ωB97X-D3(BJ) predicts that gaseous CrO2(OH)(OtBu)⁺ (doublet, cation of: (tert-butoxo)(hydroxo)dioxochromium) (remark: the ion is at best metastable) has a Hirshfeld spin population on the hydroxo ligand of 0.00 and a Hirshfeld spin population of the tert-butoxy group of 0.97.